First-principles data

Compound & Space group & Case & Method & Remark & Result \\
\hline
BP (F-43m) with a substitutional oxygen concentration of 1.3×10²¹ cm⁻³ (3.12% of the phosphorus sublattice) & - & neutral dopants in a periodic supercell, lattice constants fixed at the undoped r2SCAN values, 3m site symmetry, without SOC & TASK on r²SCAN geometries & not checked against measurements & ΔE$_{VBM}$ (doped − undoped, lowest sublevel, maj. spin) -0.302 eV; spectral weight w of the lowest-lying sublevel of the majority-spin valence-band edge 17 %; energy shift on doping of the second-lowest component of the split valence band maximum in the majority-spin channel -0.150 eV; spectral weight of the second-lowest VBM-derived level (majority spin) 62 %; change in energy on doping of the third-lowest level split from the valence band edge, majority spin 0.370 eV; spectral weight of the third-lowest level into which the valence band edge splits, majority spin 14 % \\
H$_{2}$O$_{2}$/HF oxidation of the Ge-Ge bond in Ge(OH)$_{3}$-GeH$_{3}$, a cluster model of germanium, in water & - & nonconcerted oxidation, 3 additional explicit H₂O, 1 M preformed etchant complex & r²SCAN-D4/SMD//B3LYP-D4 & this method missed its lab check; B3LYP-D4 and ωB97M-V disagree, so the saddle may be misplaced; ωB97M-V's barriers for Ge and SiGe are far above those from measured etch rates & effective activation Gibbs energy at 25 °C (maximum rise above the lowest preceding minimum, reactants included) 88.0 kJ mol⁻¹; log10 of the Eyring rate constant per bond (s⁻¹) at 25 °C and 1 M preassociated etchant -2.6 \\
amorphous InGaZnO_x (In/Ga/Zn molar ratio 1/2/1) & - & O atom (neighbours Ga at 1.88 Å (which has 3 O), Zn at 1.95 Å (5 O), Zn at 2.06 Å (4 O), In at 2.18 Å (6 O); 2.83 Å from the defect) at an O vacancy (charge +1; the missing O was bonded to 3 Ga; nearest metals Ga at 1.8 Å, Ga at 1.9 Å, Ga at 2.2 Å, Zn at 2.8 Å and Ga at 3.5 Å) & r²SCAN & a learned potential made the glass; this form is never the stable one in HSE06 & spin-up minus spin-down s-electron count in the atomic PAW sphere 0.007 electrons; p-projected spin density integrated over the atomic PAW sphere 0.050 electrons \\
TaB2 & P6/mmm & Fe migration by the vacancy mechanism, on Ta's site, paired with a vacancy of Ta & RPBE on r²SCAN geometries & not checked against measurements & vacancy–solute binding energy, positive for attraction -0.09 eV \\
interstitial H at the Σ5 (210)[001] symmetric tilt grain boundary in fcc Cu & - & one H atom per 0.14 nm² of GB area, tension normal to the GB at 0 K, lateral lattice parameters fixed, 30-site bicrystal, minimum width 3.6 Å, GB spacing 12 Å & r²SCAN & not checked against measurements; usually a few % past an instability & theoretical tensile strength from the maximum of the normal stress–strain curve 14.0 GPa \\
diffusion of the pair of substitutional Mn and a vacancy on Ru sites along the Σ3 (111)[1-10] symmetric tilt grain boundary in CsCl-type RuAl & - & - & RPBE & not checked against measurements & point-defect segregation energy from bulk RuAl (negative if exothermic) -0.72 eV \\
isolated system of one neutral lutetium atom and one neutral tantalum atom & - & lowest electronic state found, relative to the separated-atom limit & scalar-relativistic LDA & not checked against measurements; lacks spin-orbit coupling, which matters here & interaction energy at a separation of 1.1 Å 149.9 eV; interaction energy at a separation of 1.2 Å 91.28 eV; interaction energy at a separation of 1.3 Å 56.00 eV; interaction energy at a separation of 1.4 Å 33.69 eV; interaction energy at a separation of 1.5 Å 19.42 eV; interaction energy at a separation of 1.6 Å 10.54 eV \\
amorphous In-Zn oxide (In:Zn = 2:1) & - & In atom (bonded to 6 O; 3.70 Å from the defect) at interstitial H (charge -1; as H on metal; nearest metals In at 1.8 Å, In at 1.8 Å, In at 3.2 Å, In at 3.5 Å and In at 3.6 Å) & r²SCAN & not checked against measurements; a learned potential made the glass; usually not the lowest form at this charge; includes a lasting rearrangement of the glass; without the cell's charged background, about 0.2 eV higher per unit of positive charge; with the core hole its sign may differ & initial-state contribution to the In 1s binding energy shift from the average over In atoms in the defect-free film -0.40 eV; defect-induced initial-state shift in the In 1s binding energy of the same atom 0.05 eV \\
zirconium disilicide (ZrSi$_{2}$) & Cmcm, #63 & Cd at the Zr position (Cd$_\text{Zr}$) & PBEsol on r²SCAN geometries & not checked against measurements & Cd impurity formation energy, referenced to bulk Cd and bulk Zr 4.76 eV \\
interstitial Ag in amorphous GeSe$_{2}$ & - & charge -1, Fermi level at the gap centre, ⟨lowest-energy site⟩ averaged over the simulation cells & HSE06 on r²SCAN geometries & not checked against measurements; a learned potential made the glass; the guest binds to a flaw of the glass in some cells & E$_{sol}$ vs. isolated Ag atom -2.49 eV \\
rutile GeO2 & P42/mnm & Ag on Ge's site, net spin 1 μB at charge 0 and 2 μB at charge -1 & DD-r²SCAN + one-dimensional multiphonon theory with HSE06 coupling & from an extrapolated curve; other routes probably dominate; depends on where the coupling is taken; such values missed their lab check badly, and real capture can be far faster & direct non-radiative multiphonon capture cross-section for holes at 300 K, defect initially in charge state -1 6.2e-20 cm² \\
MgO & Fm-3m & Nb on Mg's site, net spin 0 μB at charge +3 and 1 μB at charge +2 & r²SCAN & such energies were too low in their lab check & vertical emission energy for radiative capture of an electron by the defect in charge state +3 2.50 eV; vertical optical ionization energy, electron to the conduction band, initial charge state +2 4.90 eV; vertical transition energy for radiative hole capture, initial charge state +2 0.79 eV; vertical photoionization energy for hole emission from charge state +3 3.19 eV \\
zinc-blende GaAs & F-43m & Ga on As's site next to interstitial H, charge 0, spin 1/2, about Cs symmetry, nucleus: Ga with 4 As at 2.45 to 2.46 Å, 6.08 Å from the atom with the most spin & PBEsol on HSE06 geometries & the isotropic part lacks core polarization & ⁶⁹Ga isotropic hyperfine coupling 32.2 MHz; axial hyperfine coupling constant b of ⁶⁹Ga (with A∥ = a + 2b) 6.57 MHz \\
interstitial C near the interface of SiO2 on the polar faces of 4H-SiC (model 3) & - & 5.4 Å into the 4H-SiC from interface 2, the C face, (000-1), of 4H-SiC against SiO2, bonded to 1 C + 2 Si at charge +2, bonded to 4 Si at charge -2 & HSE06 & one site in one model; this method missed its lab check & isotropic C-13 hyperfine coupling of the atom with the most spin at charge state 0 17.8 MHz \\
amorphous indium gallium oxide with an atomic In:Ga ratio of 3:1 & - & In atom (bonded to 6 O; 3.59 Å from the defect) at an O vacancy with one H 2.3 Å away (charge -1; as H on metal; the missing O was bonded to 4 In; the metals nearest to the vacant site are Ga at 1.6 Å, In at 2.2 Å, In at 2.3 Å, In at 2.6 Å and In at 3.7 Å) & HSE06 on r²SCAN geometries & such values missed their lab check, which had only other elements; a learned potential made the glass; it may ionize in a larger cell; metals trap two of the electrons, and in HSE06 such forms are almost never as stable as charge +1 & C_Q(¹¹⁵In) 284 MHz \\
amorphous gallium zinc oxide with an atomic Ga:Zn ratio of 1:2 & - & 48 Zn atoms, melt-quench model no. 7, without defects & r²SCAN & not checked against measurements; a learned potential made the glass & atom-to-atom spread (1σ) of the initial-state Zn 1s shift 0.31 eV; lowest initial-state Zn 1s BE shift relative to the site average -0.78 eV; most positive initial-state Zn 1s chemical shift from the average binding energy of these zinc atoms 0.62 eV \\